Calculated properties

At the r²SCAN level, Sn<sub>2</sub>Rh<sub>2</sub>Ti in Pmmn shows a ρ of 8.87 g cm⁻³, a signed distance to the hull of all other phases (positive above) of 21 meV/atom, an E<sub>coh</sub> per atom of 5.05 eV/atom and a DOS at the Fermi level of 0.39 per eV per atom.